Sc3In3HfSe8 in R-3m by MACE-MPA-0 (machine-learned potential) → modulus of rigidity (Hill average) 23.50 GPa, E_Hill 57.07 GPa, single-crystal elastic constant C11 74.33 GPa, single-crystal elastic constant C12 13.70 GPa, single-crystal elastic constant C13 15.02 GPa, single-crystal elastic constant C33 64.04 GPa